Computed values

niobium tungsten oxide (Nb3WO8) (space group Pm-3m) (uniaxial [111] strain of +0.8%) was studied in HSE06, where its density of states within about 0.4 eV of the Fermi level equals 0.720 states/eV per atom, its energy relative to the unstrained cell equals -0.084 meV/atom and its uniaxial stress, positive in tension equals 0.324 GPa.